DFT results

With r2SCAN, we obtain for Y2Pd3PtAl4 (P-4m2) a states at Fermi level with spin-orbit coupling of 0.67 per eV per atom.
With r²SCAN+rVV10, we obtain for monoclinic K₂Po₅ (C2/m) a states at Fermi level with spin-orbit coupling of 0.10 per eV per atom.
With r2SCAN, we obtain for orthorhombic Ta₃NiB₇ (Cmcm) a states at Fermi level with spin-orbit coupling of 0.30 per eV per atom and a cohesive energy with spin-orbit coupling of 6.95 eV/atom.
Calculations on Ba2Au3Ga4Ge (P-4m2) with r2SCAN yield a states at Fermi level with spin-orbit coupling of 0.50 per eV per atom.
With r2SCAN, we obtain for orthorhombic La₂NiPtZn₄ (Amm2) a states at Fermi level with spin-orbit coupling of 0.43 per eV per atom and a cohesive energy with spin-orbit coupling of 3.49 eV/atom.
With r2SCAN, we obtain for tetragonal Hf₂FeZn (P4/mmm) a states at Fermi level with spin-orbit coupling of 0.58 per eV per atom and a cohesive energy with spin-orbit coupling of 4.74 eV/atom.
With r2SCAN, we obtain for orthorhombic Hf₂TiIr₂In₃ (Amm2) a states at Fermi level with spin-orbit coupling of 0.26 per eV per atom.
Calculations on cubic SrSn₂ (Fd-3m) with r2SCAN yield a states at Fermi level with spin-orbit coupling of 0.26 per eV per atom.
Calculations on Sn7Te10 (R-3m) with r²SCAN+rVV10 yield a states at Fermi level with spin-orbit coupling of 0.47 per eV per atom.
With r2SCAN, we obtain for tetragonal ScAu₂In (P4/mmm) a states at Fermi level with spin-orbit coupling of 0.37 per eV per atom.
Calculations on tetragonal Ir₄Zn₂SnGe (P4/mmm) with r2SCAN yield a states at Fermi level with spin-orbit coupling of 0.31 per eV per atom.
With r²SCAN+rVV10, we obtain for monoclinic AuGeTe (P2₁/c) a states at Fermi level with spin-orbit coupling of 0.34 per eV per atom.
Calculations on orthorhombic Hf₆In₅Sb (Cmmm) with r2SCAN yield a states at Fermi level with spin-orbit coupling of 0.52 per eV per atom.
With r2SCAN, we obtain for HfPd3In2 (Cmmm) a states at Fermi level with spin-orbit coupling of 0.30 per eV per atom.
Calculations on tetragonal CsCd₄Sb₃ (P4/mmm) with r²SCAN+rVV10 yield a states at Fermi level with spin-orbit coupling of 0.04 per eV per atom.
Calculations on tetragonal TaRh₄Al₅ (P4/mmm) with r2SCAN yield a states at Fermi level with spin-orbit coupling of 0.27 per eV per atom and a cohesive energy with spin-orbit coupling of 5.63 eV/atom.